| crystal | space group | case | theory | remark | result |
|---|---|---|---|---|---|
| Na2LiBiO4 | P42/mnm | neutral O vacancy | r²SCAN+rVV10 | - | change of the net moment by a vacancy 0.00 μB |
| TlSbF6 | R-3 | - | r²SCAN | - | bulk modulus 20 GPa |
| Ba2Sr3CaSi2O10 | Cmmm | - | HSE06 | - | computed band gap 5.4 eV |
| Y2O2Te | P-3m1 | - | r²SCAN | - | electronic permittivity by r2SCAN 5.95 |
| SiC2H4F4 | P-1 | (2-10) surface | r²SCAN+rVV10 | perhaps lowered by a distortion | surface energy 0.1 J/m2 |
| TiNb6Se13 | Pm | - | r²SCAN+rVV10 | - | computed band gap 0.0 eV |
| Cs2SnI6 (dicesium tin hexaiodide) | Fm-3m | - | r²SCAN+rVV10 | - | bulk modulus 14 GPa |
| IrPd11Au4Sn13Sb3 | P3m1 | - | LDA | - | density 10.62 g/cm³; energy above competing phases 28 meV/atom; states at Fermi level 0.48 per eV per atom |